Simulation summary

polar Pca2₁ HfO2 with cation-site fractions of 12.5% Al and 6.25% Mo, unstressed, one Hf26Al4Mo2O64 special quasi-random structure, single-domain, long axis labelled 1, positive 3 along the polarization relative to the fluorite parent phase; r2SCAN+rVV10 (remark: not checked against measurements); e33: -1.93 C m⁻²; e31: -3.03 C m⁻²; e32: -1.95 C m⁻²; e15: -0.61 C m⁻²; e24: 0.54 C m⁻²
Se-substituted polar orthorhombic Hf0.5Zr0.5O2 (Pca2_1) with Se on 6.25% of the anion sites, unstressed, one Hf16Zr16O60Se4 special quasi-random structure, single-domain, long axis labelled 1, positive 3 along the polarization relative to the fluorite parent phase; hybrid DFT (HSE06) (remark: not checked against measurements); e33: -1.06 C m⁻²; e31: -1.58 C m⁻²; e32: -2.31 C m⁻²; e15: -0.42 C m⁻²; e24: 0.46 C m⁻²
polar orthorhombic (Pca21) ZrO2 with Eu on 6.25% of the cation sites and compensating vacancies on 1.56% of the O sites, unstressed, one Zr30Eu2O63 special quasi-random structure, single-domain, long axis labelled 1, positive 3 along the polarization relative to the fluorite parent phase; DFT (r2SCAN) (remark: not checked against measurements); e33: -0.99 C m⁻²; e31: -1.00 C m⁻²; e32: -1.61 C m⁻²; e15: -0.08 C m⁻²; e24: 0.85 C m⁻²
polar orthorhombic (Pca21) ZrO2 with Sc on 12.5% of the cation sites and compensating vacancies on 3.12% of the O sites, (111) film at 0% biaxial strain, one quasi-random Zr28Sc4O62 cell, single domain, axis 1 the long one and 3 along the polarization as counted from fluorite; DFT-LDA (remark: not checked against measurements; the polar phase is strongly distorted; functionals disagree widely); e33: 0.48 C m⁻²
Ca-substituted wurtzite ZnO (50% cation-site substitution), fully relaxed, single Zn24Ca24O48 SQS, single domain; hybrid DFT (HSE06) (remark: not checked against measurements); e33: 2.41 C m⁻²; e31: -0.56 C m⁻²; e15: -0.22 C m⁻²; effective e31 of a clamped film: -2.98 C m⁻²
wurtzite GaN with Ca on 12.5% of the cation sites and Ge on 12.5% of the cation sites, stress-free, one quasi-random Ga36Ca6Ge6N48 cell, single domain; DFT (r2SCAN) (remark: not checked against measurements); e33: 0.80 C m⁻²; e31: -0.37 C m⁻²; e15: -0.29 C m⁻²; effective e31 of a clamped film: -0.62 C m⁻²
carbon-doped polar orthorhombic Hf0.5Zr0.5O2 (space group Pca2_1), C on 3.12% of anion sites, compensating V_O on 3.12% of O sites, unstressed, one Hf16Zr16C2O60 special quasi-random structure, single-domain, long axis labelled 1, positive 3 along the polarization relative to the fluorite parent phase; DFT-LDA (remark: not checked against measurements); e33: -0.87 C m⁻²; e31: -0.38 C m⁻²; e32: -0.98 C m⁻²; e15: 0.07 C m⁻²; e24: 0.97 C m⁻²
polar Pca2₁ HfO2 with cation-site fractions of 6.25% Sc and 6.25% P, unstressed, one Hf28Sc2P2O64 special quasi-random structure, single-domain, long axis labelled 1, positive 3 along the polarization relative to the fluorite parent phase; DFT (r2SCAN) (remark: not checked against measurements); e33: -1.38 C m⁻²; e31: -1.86 C m⁻²; e32: -1.69 C m⁻²; e15: -0.49 C m⁻²; e24: 0.69 C m⁻²